formula & space group & case & functional & remark & result \\
\hline
Be2RaP2(100) & I4/mmm, no. 139 & 9.4 Å thick film & DFT-r2SCAN & - & surface energy 0.88 J/m² \\
Hf3S4Se2 & P31m, no. 157 & - & r2SCAN+D3(BJ) & - & hole mass (harmonic mean over directions) 0.736 m_e \\
PtCoZr4(110) & P4/mcc, no. 124 & 9.1 Å thick film & DFT-HSE06 & - & work function 3.26 eV \\
Bi2Ge3O9 & P63/m & Ga substituting for Ge, 1 in 6 & DFT-r2SCAN & - & calculated widest gap near the Fermi level 3.620 eV; calculated gap between filled and empty levels 0.000 eV \\
purple plague (Al2Au) & Fm-3m, no. 225 & (311) facet, 16.3 Å thick film & r2SCAN+SOC & - & surface energy 1.69 J/m² \\
TaHfVC3 & I4mm, no. 107 & - & DFT-PBEsol & - & formation energy -0.65 eV per atom \\
Sc2MgGeO6 & R3, no. 146 & zirconium replacing scandium (site 1 of 2), 1 out of 14 & r2SCAN+rVV10 & - & substitution energy 2.46 eV \\
Mo3V8Hf & P3m1, no. 156 & - & r2SCAN+rVV10 & - & density of states within about 0.4 eV of the Fermi level 0.728 states/eV per atom \\
LaSeO3F(001) & P21/m, no. 11 & 13.4 Å thick film & TASK & - & ionization energy 5.39 eV \\
VMoWSe6 & - & two-dimensional structure & BEEF-vdW & - & calculated gap between filled and empty levels 0.158 eV \\
AlNb4B(101) & P4/mcc, no. 124 & 7.7 Å thick film & r2SCAN+rVV10 & - & surface energy 2.91 J/m² \\
Hg2Cd3S2Te3 & Cm, no. 8 & - & Stillinger-Weber (force field) & - & shear modulus (Hill average) 21.73 GPa; Young's modulus (Hill average) 56.89 GPa; Poisson's ratio (Hill average) 0.309; longitudinal speed of sound in a polycrystal 3.461 km/s; transverse speed of sound in a polycrystal 1.820 km/s; elastic Debye temperature 195.0 K \\
La2Co3NiSi4 & P-4m2 & - & DFT-HSE06 & - & density of states within about 0.4 eV of the Fermi level 0.396 states/eV per atom; spin polarisation near the Fermi level 11.69 %; largest spin moment on one atom 1.620 μB \\
Co2PbF6 & P-31m, no. 162 & neutral interstitial oxygen atom, 27-atom supercell & WC & - & calculated gap between filled and empty levels 0.000 eV \\
Ni5As & C2/m & Sb substituting for As, 1 in 6 & DFT (LDA) & doubtful: it includes the strain energy of another functional's geometry & substitution energy 0.62 eV \\
AlCoTi & I4mm, no. 107 & - & EAM (force field) & doubtful: it relaxed to a cell whose proportions differ from the given one's by over 8% & shear modulus (Hill average) 42.61 GPa; Young's modulus (Hill average) 112.6 GPa; elastic constant C11 178.9 GPa; elastic constant C12 57.78 GPa; elastic constant C13 90.46 GPa; elastic constant C33 117.6 GPa \\
ordered Cd0.875Hg0.125Se & P3m1, no. 156 & neutral cadmium vacancy (site 3 of 7), supercell size: 48 atoms, reference: pure elements & DFT-r2SCAN & - & formation energy 3.72 eV \\
Mo2WS5Te & Cm, no. 8 & two-dimensional structure, 2-layer slab & vdW-DF-cx & doubtful & ionization energy 4.42 eV \\
Ru2SmGe2(100) & I4/mmm, no. 139 & 4.2 Å thick film & PET-OMat-S (machine-learned potential) & - & surface energy 1.65 J/m² \\
InAuPd3(100) & Cmcm, no. 63 & 6.9 Å thick film & PET-OMat-S (machine-learned potential) & - & surface energy 1.06 J/m² \\
Zn2Pt9Hf & P4/mmm, no. 123 & palladium replacing platinum (site 3 of 4), 1 out of 18 & DFT-HSE06 & - & substitution energy 0.10 eV \\
CuSO4 & P21/m, no. 11 & two-dimensional structure, 2-layer slab & rVV10 & not the ground state; doubtful & hole mass (harmonic mean over directions) 2.142 m_e \\
GaZnHf4N2 & P-6m2, no. 187 & neutral gallium vacancy, supercell size: 32 atoms, reference: pure elements & PET-OMat-S (machine-learned potential) & - & formation energy 2.60 eV \\
AlIn2PAs2(100) & I-4m2, no. 119 & 8.3 Å thick film & DFT-r2SCAN & - & electron affinity 3.89 eV \\
Na2AgPO4 & I-42m & (100) surface, 12.1 Å film & DFT-HSE06 & - & ionization energy 5.68 eV \\
IrNaS2 & P-3m1, no. 164 & - & SCAN & - & electron effective mass 0.40 electron masses \\
Sn4Ni2Co & R-3m, no. 166 & - & DFT-PBEsol & - & lattice constant a 4.048 Å; lattice constant c 26.46 Å \\
CsBe2I5 & C2 & Te substituting for I (site 1 of 3), 1 in 20 & TM & - & net spin moment of the cell 1 μB; largest spin moment on one atom 0.419 μB \\
MgSiO3 perovskite & - & arsenic replacing oxygen (4-fold site), 1 out of 24 & r2SCAN+D3(BJ) & - & net spin moment of the cell 1 μB; largest spin moment on one atom 0.260 μB \\
Bi4Sr10O3 & I4/mmm, no. 139 & neutral strontium vacancy (site 2 of 4), 34-atom supercell & r2SCAN+D3(BJ)+SOC & doubtful & density of states within about 0.4 eV of the Fermi level 0.310 states/eV per atom \\
PbSi2C3 & P3m1, no. 156 & neutral carbon vacancy (site 3 of 6), supercell size: 36 atoms, reference: pure elements & PBEsol+D3(BJ) & doubtful: it includes the strain energy of another functional's geometry & formation energy -1.18 eV \\
In2Pt5(110) & Cccm, no. 66 & 11.9 Å thick film & DFT-PBEsol & - & work function 4.85 eV \\